Computed values

U-Ni-Zn-Sn compound U₂NiZnSn₂ (P6̄m2), (0001) in-plane biaxial strain of +1% / PBEsol+SOC / electronic density of states near the Fermi level (within about 0.2 eV): 1.585 states/eV per atom / largest local spin magnetic moment μ_spin: 2.098 Bohr magnetons / maximum absolute site-resolved orbital moment m_orb: 1.057 Bohr magnetons
PdIn (Pm-3m), +1.2% biaxial strain in the (110) plane / optB86b-vdW / electronic density of states near the Fermi level (within about 0.2 eV): 0.380 states/eV per atom / Fermi velocity averaged over the Fermi surface: 9.324 10⁵ m/s / strain-induced change in total energy: 2.041 meV/atom / mean in-plane stress (negative in compression): 1.742 GPa
MoSi2-type Ti2Pd (I4/mmm) / LDA (VWN) / electronic density of states near the Fermi level (within about 0.2 eV): 0.658 states/eV per atom / Fermi velocity averaged over the Fermi surface: 4.047 10⁵ m/s
CoNi5 (P4/mmm), +1.5% biaxial strain in the (001) plane / PBEsol+SOC / electronic density of states near the Fermi level (within about 0.2 eV): 1.438 states/eV per atom / largest local spin magnetic moment μ_spin: 1.682 Bohr magnetons / maximum absolute site-resolved orbital moment m_orb: 0.076 Bohr magnetons
Sr₂Mn₄PbSi₃ (strontium manganese lead silicide) (Amm2), at the lattice parameters of Sr₂Mn₄Si₃Ge / HSE06 / electronic density of states near the Fermi level (within about 0.2 eV): 0.393 states/eV per atom / near-EF spin polarization: 0.89 % / largest local spin magnetic moment μ_spin: 3.537 Bohr magnetons
cubic MoC (Fm3̄m) / OFR2 / electronic density of states near the Fermi level (within about 0.2 eV): 0.662 states/eV per atom / Fermi velocity averaged over the Fermi surface: 5.605 10⁵ m/s / energy relative to the WC-type phase: 314.0 meV/atom
NbMoTe4 (Amm2), +1.6% uniaxial strain along [100] / LDA / electronic density of states near the Fermi level (within about 0.2 eV): 0.596 states/eV per atom
In₂GeS₄ (I4̄m2) / PBEsol / electronic density of states near the Fermi level (within about 0.2 eV): 0.172 states/eV per atom